{"formula": "the reaction Si2Cl6* → 2 SiCl3* on Si-terminated Mo3Si(110) precovered with 3.0 PF3 per nm²", "case": "1.35 nm² cell", "xc": "optB88-vdW//rev-vdW-DF2", "remark": "the same calculation in rev-vdW-DF2 missed its lab check on clean surfaces' barriers; the layer rearranges into a higher form than its reference, and a lower one may exist; only an estimate, as no saddle converged; it binds differently on the clean surface; the clean surface's value is doubtful", "ETS(covered) − ETS(clean), both relative to the gas phase [eV]": 0.32}
{"formula": "Si2H6_ads + F_ads → SiH3SiH2_ads + HF_ads on the Si-terminated tetragonal MoSi2(112) surface pre-covered by 14.5 fluorine atoms per square nanometre", "case": "supercell area of 1.24 nm²", "xc": "optB88-vdW//rev-vdW-DF2", "remark": "the same calculation in rev-vdW-DF2 missed its lab check on clean surfaces' barriers; the layer has a lower arrangement that the search missed; the barrier may be too high, as the path starts above the reactants' lowest state; the surface itself rearranges; the layer rearranges into a higher form than its reference, and a lower one may exist; may include a further rebuilding of the surface", "ETS(covered) − ETS(clean), both relative to the gas phase [eV]": 1.42}
{"formula": "reaction Rh(acac)(cod)* → Rh(cod)* + acac* on Rh(111) precovered with 5.7 CO per nm²", "case": "1.57 nm² cell, acac: acetylacetonate, cod: 1,5-cyclooctadiene", "xc": "r²SCAN+rVV10//rev-vdW-DF2", "remark": "the same calculation in rev-vdW-DF2 missed its lab check on clean surfaces' barriers; DFT didn't follow the whole path; the slab's lower magnetic state isn't used; the clean surface's value is doubtful", "ETS(covered) − ETS(clean), both relative to the gas phase [eV]": -0.26}
{"formula": "reaction BH3* → BH2* + H* on Ru(0001) precovered with 1.3 hfac per nm²", "case": "1.59 nm² cell, hfac: hexafluoroacetylacetonate", "xc": "r²SCAN+rVV10//rev-vdW-DF2", "remark": "the same calculation in rev-vdW-DF2 missed its lab check on clean surfaces' barriers; the clean surface's cell may differ in width", "ETS(covered) − ETS(clean), both relative to the gas phase [eV]": -0.05}